First-principles data

At the LDA on r²SCAN geometries level, 1/6[112̄](111) slip in iridium (space group Fm3̄m, #225) (ε∥ = +2% (biaxial, in-plane, tension positive)) (remark: not checked against measurements) shows an unstable stacking fault energy γ_usf with relaxation only normal to the slip plane of 741 mJ/m² and a generalised stacking fault energy at complete slip, with relaxation restricted to the normal direction of 345 mJ/m². At the scalar-relativistic Hartree-Fock level, an isolated pair of neutral Ar and Pd atoms (lowest electronic state found, head-on collision, by centre-of-mass energy) (remark: not checked against measurements) shows a r_min at 1 eV of 2.199 Å, a r_min at 3 eV of 1.898 Å, a r_min at 10 eV of 1.600 Å, a r_min at 30 eV of 1.330 Å, a r_min at 100 eV of 1.036 Å and a r_min at 300 eV of 0.806 Å. At the TASK level, an O vacancy with added H near the interface of orthorhombic Hf0.5Zr0.5O2(100) on amorphous SiO2 (orthorhombic Hf₀.₅Zr₀.₅O₂ side, distance to interface 1 = 0.7 Å) (remark: one site in one model; shallow levels aren't counted; the passivant doesn't stay bonded at the defect; includes a wider rearrangement of the stack; its depth differs with its charge) shows a favoured charge state with the Fermi level at the valence band edge of orthorhombic Hf₀.₅Zr₀.₅O₂ of 3 e and a favoured charge state with the Fermi level at the conduction band edge of orthorhombic Hf₀.₅Zr₀.₅O₂ of 0.00 e. According to HISS, an N dangling bond (backed by two Si) with added H near the interface of SiO2 on Si3N4 (distance from interface 1 into the amorphous Si₃N₄: 5.1 Å) (remark: one site in one model; a lower structure may be missing; not checked against measurements) has a binding energy Eb referenced to an isolated H atom, positive for a bound state, with the defect charge unchanged at 0 of 4.85 eV, a hydrogen binding energy (positive when bound, relative to the free atom) for EF at the top of the valence band of amorphous Si₃N₄ of 4.85 eV, a binding energy Eb referenced to an isolated H atom, positive for a bound state, for the Fermi level at the middle of the amorphous Si₃N₄ band gap of 4.03 eV and a H binding energy with EF at the conduction band edge of a-Si₃N₄ (free-atom reference, positive = bound) of 0.05 eV.